DFT results

At the TASK level, Al2AsCuS2 in I-4m2 (remark: doubtful) shows a me* of 0.44 mₑ.
According to PBEsol, YInS2 in P63/mmc has a me* of 0.40 mₑ.
At the TASK level, O6ScSr2Ta in I4/m shows a me* of 0.73 mₑ.
At the MS0 level, BaNb2O8Ti in P-3m1 shows a me* of 1.18 mₑ.
At the HSE06+D3(BJ) level, AsSbSeTe2 in C2/m shows a me* of 0.08 mₑ.
According to PBEsol, CdHg2Mg3Se2Te4 in P1 (remark: doubtful: it relaxed to a cell whose proportions differ from the given one's by over 8%) has a me* of 0.09 mₑ.
At the AK13 level, Ca3S5SeZn3 in P3m1 shows a me* of 0.44 mₑ.
According to rev-vdW-DF2, GeMgPb3Te5 in R3m (remark: doubtful: the cell isn't fully relaxed) has a me* of 0.14 mₑ.